First-principles data

Crystal, Space group, System, Theory, Result
AlB2-type zirconium diboride, "P6/mmm, #191", "chlorine atom occupying a boron lattice site, 1 out of 16", optB88-vdW, DOS near EF (about ±0.4 eV) 0.222 states/eV per atom
ordered Sn₀.₁Si₀.₄Ge₀.₅, "R3m, #160", "neutral silicon vacancy (site 1 of 4), periodic cell with 30 atoms", LDA, DOS near EF (about ±0.4 eV) 0.195 states/eV per atom
Na₂ZnHgH₆, "Fm3̄m, #225", -, r²SCAN, DOS near EF (about ±0.4 eV) 0.093 states/eV per atom
CoNiSi₄, "Pmmn, #59", -, GGA-PBE, DOS near EF (about ±0.4 eV) 0.204 states/eV per atom
ZrCuSiAs, "P4/nmm, #129", "gallium atom occupying a silicon lattice site, Ga doping level: 25%", rSCAN, DOS near EF (about ±0.4 eV) 0.190 states/eV per atom
ZrSn₃Te₈, "R3̄m, #166", "arsenic atom occupying a tellurium lattice site (next to 3 Sn), As doping level: 6.25%", GGA-PBE, DOS near EF (about ±0.4 eV) 0.636 states/eV per atom
Al₄N₃P, "P3m1, #156", "carbon atom occupying a nitrogen lattice site (site 3 of 3), C doping level: 16.7%", WC, DOS near EF (about ±0.4 eV) 0.104 states/eV per atom
TiNbLi₂, "P4/mmm, #123", -, r²SCAN, DOS near EF (about ±0.4 eV) 0.721 states/eV per atom; largest normal-mode wavenumber at the simulation cell's Brillouin-zone center 467.0 cm⁻¹